First-principles data

We ran r²SCAN+rVV10 shifted to the HSE06 gap on AuAsTe2 (P2) and found that its refractive index n at 589 nm for polarisation normal to (100) is 4.39, its index of refraction for b-polarized light (589 nm) is 5.09 and its refractive index along the c axis at 589 nm is 5.63.

When tetragonal Sr<sub>2</sub>ScO<sub>3</sub>I (P4/nmm) is calculated with r²SCAN shifted to the HSE06 gap + SOC, the n<sub>⊥c</sub> (λ = 589 nm) is 2.00 and the refractive index along the c axis at 589 nm is 2.03.

We ran r²SCAN shifted to the HSE06 gap on monoclinic Ba<sub>8</sub>Cr<sub>3</sub>N<sub>8</sub> (C2/m) and found that its refractive index n at 42° from [100] (λ = 589 nm) is 2.64, its n(589 nm) at 27° from c is 2.82 and its index of refraction at 589 nm along a principal axis tilted 12° from b is 3.03.

We ran r²SCAN shifted to the HSE06 gap on orthorhombic K<sub>2</sub>NiVS<sub>4</sub> (Fddd) and found that its n (E ∥ a, λ = 589 nm) is 2.98, its index of refraction for b-polarized light (589 nm) is 2.88 and its refractive index along the c axis at 589 nm is 2.28.

When monoclinic C<sub>10</sub>H<sub>16</sub>O<sub>2</sub> (P2<sub>1</sub>) is calculated with r²SCAN+rVV10 shifted to the HSE06 gap, the refractive index at 589 nm nearly normal to the ab plane is 1.61, the index of refraction for b-polarized light (589 nm) is 1.64 and the refractive index n at 4° from [100] (λ = 589 nm) is 1.71.

We ran r²SCAN shifted to the HSE06 gap + SOC on monoclinic rubidium diuranate (P2<sub>1</sub>/c) and found that its index of refraction for b-polarized light (589 nm) is 1.93, its principal refractive index at 589 nm (axis close to the bc-plane normal) is 1.96 and its n(589 nm) at 5° from c is 1.98.

We ran r²SCAN+rVV10 shifted to the HSE06 gap on monoclinic C<sub>10</sub>H<sub>13</sub>N<sub>3</sub>O<sub>7</sub> (P2<sub>1</sub>) and found that its index of refraction for b-polarized light (589 nm) is 1.58, its refractive index n at 32° from [100] (λ = 589 nm) is 1.65 and its n(589 nm) at 25° from c is 1.85.

When tetragonal Ba<sub>2</sub>UPuO<sub>6</sub> (I4/m) is calculated with r²SCAN+U shifted to the HSE06 gap, the n<sub>⊥c</sub> (λ = 589 nm) is 2.23 and the refractive index along the c axis at 589 nm is 2.25.

We ran r²SCAN+rVV10 shifted to the HSE06 gap on rhombohedral chromium hexafluoride (R-3) and found that its n<sub>⊥c</sub> (λ = 589 nm) is 2.24 and its refractive index along the c axis at 589 nm is 2.25.

We ran r²SCAN+rVV10 shifted to the HSE06 gap on monoclinic Rb<sub>12</sub>O<sub>5</sub>F<sub>2</sub> (C2/m) and found that its principal refractive index at 589 nm (axis close to the bc-plane normal) is 1.79, its index of refraction for b-polarized light (589 nm) is 1.84 and its n(589 nm) at 6° from c is 1.84.

We ran r²SCAN+rVV10 shifted to the HSE06 gap on rhombohedral Hg<sub>3</sub>ZnCl<sub>8</sub> (R-3m) and found that its n<sub>⊥c</sub> (λ = 589 nm) is 2.07 and its refractive index along the c axis at 589 nm is 2.00.

We ran r²SCAN+rVV10 shifted to the HSE06 gap on monoclinic Cs<sub>3</sub>TbEr<sub>2</sub>Se<sub>6</sub> (C2/m) and found that its RI (λ = 589 nm, ⊥ ab plane) is 2.36, its index of refraction for b-polarized light (589 nm) is 2.45 and its n (E ∥ a, λ = 589 nm) is 2.45.